H_i defect in amorphous In-Si oxide, cation ratio In:Si = 14:1 by HSE06 (relaxed in HSE06) (remark: a learned potential made the glass; not checked against measurements; leaves out levels buried in the valence band; some of its traps are shallow in r2SCAN, and may ionise in a larger cell) → standard deviation of the occupied single-particle (Kohn-Sham) defect level across sites, hydroxyl beside two trapped electrons, q = -1 0.30 eV
an O vacancy in amorphous Sn-Zn oxide (Sn:Zn = 2:1) by HISS (remark: a learned potential made the glass; leaves out levels buried in the valence band; some of its traps are shallow in r2SCAN, and may ionise in a larger cell) → site-to-site standard deviation of the filled Kohn-Sham defect level, q = 0 0.56 eV